DFT results

At the r2SCAN level, the (102) surface of BaMg2BiSb in Pnma shows a surface energy of 0.54 J/m2.

According to r2SCAN, orthorhombic Pt₂GeP₂S(001) in Pca2₁, orthorhombic (remark: may be polar) has a surface energy of 1.44 J/m2.

At the r2SCAN level, rhombohedral Nd₃CaTe₄(101̄4) in R3̄m, rhombohedral shows a surface energy of 0.52 J/m2.

According to r2SCAN, Nb₄SiC₃ MAX phase(202̄1) has a surface energy of 2.21 J/m2.

According to r2SCAN+rVV10, the (230) surface of HgZn3Se4 in Pmn21 has a surface energy of 0.43 J/m2.

At the r2SCAN level, hexagonal SrBrF₃(101̄3) in P6̄m2, hexagonal (remark: may be polar) shows a surface energy of 0.41 J/m2.

At the r2SCAN level, orthorhombic Zn₂MgO₃(310) in Cmc2₁, orthorhombic shows a surface energy of 1.24 J/m2.

At the r2SCAN level, orthorhombic Zr₄O₅N₂(100) in Fmm2, orthorhombic shows a surface energy of 1.50 J/m2.

At the r2SCAN+rVV10 level, hexagonal SnSb₂Te₄(0001) in P6₃mc, hexagonal shows a surface energy of 0.16 J/m2.

At the r2SCAN+rVV10 level, orthorhombic TaCuAg₂S₄(120) in Pmn2₁, orthorhombic shows a surface energy of 0.34 J/m2.

According to r2SCAN+rVV10, rhombohedral GaBiSe₂(112̄3) in R3̄m, rhombohedral (remark: perhaps lowered by a distortion) has a surface energy of 0.33 J/m2.

According to PBEsol, cubic AlTiOs₂(311) in Fm3̄m, cubic has a surface energy of 3.11 J/m2.

According to r2SCAN, rhombohedral FeLaO₃(112̄0) in R3̄c, rhombohedral has a surface energy of 1.11 J/m2.

At the r2SCAN level, monoclinic NiCoFe₂(113) in P2/m, monoclinic shows a surface energy of 2.44 J/m2.

According to r2SCAN, the (10-10) surface of C14 SrMg2 in P63/mmc has a surface energy of 0.59 J/m2.

At the r2SCAN level, hexagonal Ba₆PtGeBi(112̄0) in P6̄, hexagonal shows a surface energy of 0.41 J/m2.